First-principles data

At the r²SCAN level, neutral oxygen at an interstitial site (O_i) in Cd7ZnSe5Te3 (P3m1) (calculated in a cell of 48 atoms) shows a calculated largest energy gap near the Fermi level of 0.630 eV and a calculated energy gap between occupied and unoccupied states of 0.630 eV.
At the PBEsol level, a (10-10) slab of titanium platinum germanide Ti6PtGe2 (P-62m) (slab thickness = 12.4 Å) shows a specific surface energy of 2.32 J/m2.
At the HSE06 level, a (10-10) slab of W-Ru compound WRu5 (P-62m) (slab thickness = 8.2 Å) shows a calculated band gap E_g of 0.00 eV.
At the r²SCAN level, Hf3Ti2C2N3 (Imm2) shows an atomic volume of 11.2 Å^3/atom.
At the r2SCAN+SOC level, a (0001) slab of Ta-Rh compound TaRh3 (P6_3/mmc) (slab thickness = 6.6 Å) shows a specific surface energy of 2.53 J/m2.
At the HSE06+D3(BJ) level, an atomically thin sheet of zirconium tin telluride ZrSnTe4 (P2/m) (2 ML) shows a calculated band gap E_g of 0.00 eV.
At the HSE06+D3 level, Ga9TeSe5S3 (P31m) (intermediate pair) shows a calculated largest energy gap near the Fermi level of 1.761 eV and a calculated energy gap between occupied and unoccupied states of 1.761 eV.
According to HSE06, TiTaNbMo6 (Fmm2) has an average DOS within approximately ±0.2 eV of the Fermi level of 0.565 states/eV per atom.
At the LDA level, a (100)-oriented Ga3NAsSb surface (Imm2) (slab thickness = 7.5 Å) (remark: doubtful: it includes the strain energy of another functional's geometry) shows a specific surface energy of 0.52 J/m2.
According to PBEsol, a (10-10) slab of Ba-Pd-Ag-Ga compound BaPdAg2Ga4 (R-3m) (slab thickness = 3.8 Å) has a vacuum work function of 3.87 eV.
At the HSE06 level, a (010) slab of Au-Sn-Bi compound Au3Sn2Bi (P2_1/m) (slab thickness = 8.4 Å) shows an average DOS within approximately ±0.2 eV of the Fermi level of 0.337 states/eV per atom.
According to HSE06, a (10-10) slab of titanium ruthenium phosphide TiRuP (P-62m) (slab thickness = 21.5 Å) (remark: doubtful: it includes the strain energy of another functional's geometry) has a specific surface energy of 2.70 J/m2.